According to HSE06, Nb on Hf's site next to Sc on Hf's site in monoclinic HfO2 (P21/c) (charge -1, spin 1/2, about C1 symmetry, nucleus: Hf with 7 O at 2.05 to 2.26 Å, 3.29 Å from the atom with the most spin) (remark: hardly checked against measurements for such a metal; the isotropic part lacks core polarization) has an isotropic hyperfine coupling constant of ¹⁷⁷Hf of 7.99 MHz and a ¹⁷⁷Hf anisotropic hyperfine parameter b (A∥ = a + 2b) of 0.30 MHz.

According to DD-PBE0 on HSE06 geometries, the oxygen vacancy complexed with lanthanum replacing hafnium in HfZrO4 (Pc) (polar orthorhombic phase, Hf and Zr in alternate (001) planes, charge 0, spin 1/2, on the O site with 2 Hf and 1 Zr at a mean 2.11 Å, about C1 symmetry, nucleus: Hf with 6 O at 2.03 to 2.22 Å, 3.6 Å from the atom with the most spin) (remark: the isotropic part lacks core polarization) has an isotropic hyperfine coupling constant of ¹⁷⁷Hf of 54.2 MHz and a ¹⁷⁷Hf anisotropic hyperfine parameter b (A∥ = a + 2b) of 8.32 MHz.